Computed values

Compound; Space group; System; Theory; Result
Ga2InO6Sc; R3; under biaxial strain of +1.5% in the (0001) plane, other dimensions fixed; DFT (r2SCAN); "average distance from each atom to its closest neighbor 1.991 Å; minimum first-shell distance around In 2.139 Å; longest In bond length in the first coordination shell 2.263 Å"
Co5FeMnPt; Pmmm; [001] axis strained by -3.6%, remaining dimensions unchanged; DFT (PBEsol); "average distance from each atom to its closest neighbor 2.414 Å; minimum first-shell distance around Co 2.387 Å; longest Co bond length in the first coordination shell 2.653 Å"
SbSBr (antimony sulfobromide); -; isolated sheet, constrained to the NiSBr lattice; DFT (LDA); "average distance from each atom to its closest neighbor 2.654 Å; Sb-site bond length averaged over the 6 nearest neighbours 2.747 Å"
VS; Cmcm; on the lattice of VSe; DFT (PBEsol); "average distance from each atom to its closest neighbor 2.529 Å; S-site bond length averaged over the 6 nearest neighbours 2.562 Å"
ordered Mg0.5Zn0.5O; R-3m; under biaxial strain of +2.4% in the (0001) plane, other dimensions fixed; DFT (PBEsol); "average distance from each atom to its closest neighbor 2.147 Å; minimum first-shell distance around Zn 2.172 Å; longest Zn bond length in the first coordination shell 2.172 Å"
AuGe2NiZn2; R3m; constrained to the PtAuZn2Ge2 lattice; DFT (PBEsol); "average distance from each atom to its closest neighbor 2.480 Å; Ni-site bond length averaged over the 8 nearest neighbours 2.497 Å"
CdSb2Sn; P3m1; [0001] axis strained by +3%, remaining dimensions unchanged; DFT (PBEsol); "average distance from each atom to its closest neighbor 2.808 Å; minimum first-shell distance around Cd 2.744 Å; longest Cd bond length in the first coordination shell 2.950 Å"
Ni5S8; C2/m; under biaxial strain of +2% in the (001) plane, other dimensions fixed; DFT (PBE); "average distance from each atom to its closest neighbor 2.278 Å; minimum first-shell distance around Ni 2.220 Å; longest Ni bond length in the first coordination shell 2.704 Å"
GaS; R3m; +3.6% uniaxial strain along [0001], other dimensions held; PBE+D3(BJ); "average distance from each atom to its closest neighbor 2.344 Å; minimum first-shell distance around S 2.344 Å; longest S bond length in the first coordination shell 2.344 Å"
Al6As2P3Sb; C2; sheared by +2.4% between the [010] and [001] axes; DFT (PBEsol); "average distance from each atom to its closest neighbor 2.417 Å; minimum first-shell distance around P 2.377 Å; longest P bond length in the first coordination shell 2.424 Å"
AlN5Sc2Y2; R3m; constrained to the Sc2In2AlN5 lattice; DFT (PBEsol); "average distance from each atom to its closest neighbor 2.209 Å; Y-site bond length averaged over the 6 nearest neighbours 2.317 Å"
Ti6Co3Al7; Pmm2; +2.4% shear strain between [100] and [010]; DFT (PBE); "average distance from each atom to its closest neighbor 2.647 Å; minimum first-shell distance around Co 2.538 Å; longest Co bond length in the first coordination shell 2.806 Å"
ZrTiGe2; Pmn21; on the lattice of ZrTiSi2; DFT (PBE); "average distance from each atom to its closest neighbor 2.579 Å; Ge-site bond length averaged over the 9 nearest neighbours 2.675 Å"
ordered PdNiGe0.5Si1.5; Pm; under biaxial strain of -1.5% in the (001) plane, other dimensions fixed; DFT (PBE); "average distance from each atom to its closest neighbor 2.341 Å; minimum first-shell distance around Ge 2.400 Å; longest Ge bond length in the first coordination shell 2.649 Å"
NbPt2Se6; P-3m1; sheared by +5.4% between the [1-100] and [0001] axes; rev-vdW-DF2; "average distance from each atom to its closest neighbor 2.556 Å; minimum first-shell distance around Pt 2.509 Å; longest Pt bond length in the first coordination shell 2.523 Å"
BiGa3Se2Te4; R3m; constrained to the BiSb3Se2Te4 lattice; rev-vdW-DF2; "average distance from each atom to its closest neighbor 2.873 Å; Ga-site bond length averaged over the 6 nearest neighbours 2.906 Å"